DFT results

Within r2SCAN+rVV10, a free-standing (112) film of 8 cation layers cut from tetragonal (P42/nmc) HfO2 (indexed on a 3.6 × 3.6 × 5.2 Å cell, with 1 H2O taken up on each face per 36 Å² cell) (remark: not checked against measurements; it may have no barrier to the lower form; only metastable) is found to have a mean cation Bader charge in cation layer 1 (counted from the surface, mean of both faces) of 2.63 e, a mean cation Bader charge in cation layer 2 (counted from the surface, mean of both faces) of 2.64 e, a mean cation Bader charge in cation layer 3 (counted from the surface, mean of both faces) of 2.68 e and a mean cation Bader charge in cation layer 4 (counted from the surface, mean of both faces) of 2.67 e.

Within r2SCAN+rVV10, a free-standing (100) film of 6 cation layers cut from non-polar orthorhombic (Pbcn) ZrO2 (indexed on a 5.0 × 5.6 × 5.2 Å cell, bare) (remark: not checked against measurements; the Pbcn crystal isn't quite a minimum; it may have no barrier to the lower form; only metastable) is found to have a mean cation Bader charge in cation layer 1 (counted from the surface, mean of both faces) of 2.58 e, a mean cation Bader charge in cation layer 2 (counted from the surface, mean of both faces) of 2.66 e and a mean cation Bader charge in cation layer 3 (counted from the surface, mean of both faces) of 2.68 e.

Within r2SCAN+rVV10, C2/m β-Ga2O3 as a free-standing (010) film of 10 cation layers (indices referred to a 12.2 × 3.0 × 5.8 Å cell, 2 × (2 N substituting for 3 O) per 69 Å² surface cell on each side) (remark: not checked against measurements; it may have no barrier to the lower form; only metastable) is found to have a mean cation Bader charge in cation layer 1 (counted from the face with the higher vacuum level) of 1.70 e, a mean cation Bader charge in cation layer 2 (counted from the face with the higher vacuum level) of 1.80 e, a mean cation Bader charge in cation layer 3 (counted from the face with the higher vacuum level) of 1.90 e, a mean cation Bader charge in cation layer 4 (counted from the face with the higher vacuum level) of 1.96 e, a mean cation Bader charge in cation layer 5 (counted from the face with the higher vacuum level) of 1.96 e and a mean cation Bader charge in cation layer 6 (counted from the face with the higher vacuum level) of 1.96 e.

a free-standing (101) film of 6 cation layers cut from rutile (P42/mnm) GeO2 (2×1 cell, with 2 HF taken up on each face per 46 Å² cell) was studied in r2SCAN+rVV10 (remark: not checked against measurements), where its mean cation Bader charge in cation layer 1 (counted from the surface, mean of both faces) equals 2.55 e, its mean cation Bader charge in cation layer 2 (counted from the surface, mean of both faces) equals 2.59 e and its mean cation Bader charge in cation layer 3 (counted from the surface, mean of both faces) equals 2.59 e.

a freestanding (0001)-oriented film of wurtzite AlN (P63mc, 2 cation layers thick) (2×2 supercell, 3 OH⁻ adsorbed on the positive surface and as many H⁺ on the negative surface per 33 Å² cell) was studied in r2SCAN+rVV10 (remark: not checked against measurements; it may have no barrier to the lower form; only metastable), where its mean cation Bader charge in cation layer 1 (counted from the polarization's positive face) equals 2.43 e and its mean cation Bader charge in cation layer 2 (counted from the polarization's positive face) equals 2.41 e.

Within r2SCAN+rVV10, an unsupported (101) nanosheet comprising 8 cationic layers of orthorhombic Pbcn-Hf0.5Zr0.5O2 (indices defined for lattice constants 4.9, 5.7, 5.2 Å, hafnium and zirconium occupying alternate planes, double-sided adsorption with 2 H2O per side in a 41 Å² cell) (remark: not checked against measurements; it may have no barrier to the lower form; sensitive to the arrangement of H; only metastable) is found to have a mean cation Bader charge in cation layer 1 (counted from the face with the higher vacuum level) of 2.64 e, a mean cation Bader charge in cation layer 2 (counted from the face with the higher vacuum level) of 2.70 e, a mean cation Bader charge in cation layer 3 (counted from the face with the higher vacuum level) of 2.68 e, a mean cation Bader charge in cation layer 4 (counted from the face with the higher vacuum level) of 2.68 e, a mean cation Bader charge in cation layer 5 (counted from the face with the higher vacuum level) of 2.68 e and a mean cation Bader charge in cation layer 6 (counted from the face with the higher vacuum level) of 2.68 e.